Computed values

1. Tl6InAs3 (space group P-1, no. 2), no spin: r²SCAN+rVV10 heat of formation -0.05 eV per atom
2. Cs2NiO3 (space group C2/m, no. 12): r²SCAN+U heat of formation -1.12 eV per atom
3. LiZrIrSn (space group F-43m, no. 216): mBJ calculated difference between the lowest direct gap and the fundamental band gap in mBJ 0.48 eV
4. LuMnO3 (space group Pnma, no. 62): r²SCAN+U+rVV10 heat of formation -3.02 eV per atom